Simulation summary

CaO3 (Aea2); r2SCAN+rVV10; cell volume per atom 11.9 A^3/atom
trigonal CsBa$_{2}$BiI$_{2}$ (No. 164); r2SCAN+rVV10; net spin moment 0.00 Bohr magnetons per atom
(101) tetragonal Li$_{2}$NiZnSb$_{2}$ surface (No. 122); RPBE; ΔE_H (RPBE) -0.40 eV
orthorhombic MgZn$_{4}$S$_{5}$ (No. 31); r2SCAN; ΔE$_{f}$ -1.08 eV/atom
orthorhombic Mn$_{3}$B (No. 63); r2SCAN; shear elastic modulus 117 GPa; E-modulus 261 GPa
(112) tetragonal RuPtGa$_{3}$ surface (No. 107); r2SCAN; surface energy per unit area 1.19 J/m2
tetragonal Mo$_{2}$GaB$_{2}$ (No. 119); r2SCAN; cell volume per atom 11.1 A^3/atom
orthorhombic Pt$_{3}$Sb$_{2}$ (No. 72); r2SCAN; cell volume per atom 19.3 A^3/atom